According to r2SCAN, oxygen vacancy near the interface of (1-100)-oriented GaN with SiO2 (1.4 Å from interface 2 in a-SiO2, coordinated by 2 Si) (remark: one site in one model; shallow levels aren't counted) has an equilibrium trap charge state with the Fermi level at Ev of GaN of 2 e and a stable charge state at the CBM of GaN of 0.00 e.